Calculated properties

At the the learned potential PET-OMATPES, at its own relaxed structure and not DFT's level, BaCo4Pt2 (P-3) shows a volume V after geometry optimisation with a machine-learned force field of 17.42 Å3/atom, a formation energy from a machine learning potential at its own optimized geometries of -0.335 eV/atom and a machine-learned force field energy above the hull of competing phases at MLFF-optimised geometries of 59 meV/atom. At the the learned potential PET-MAD, at its own relaxed structure and not DFT's level, Pt3Se2 (#14) shows a volume V after geometry optimisation with a machine-learned force field of 19.27 Å3/atom, a formation energy from a machine learning potential at its own optimized geometries of -0.098 eV/atom and a machine-learned force field energy above the hull of competing phases at MLFF-optimised geometries of 238 meV/atom.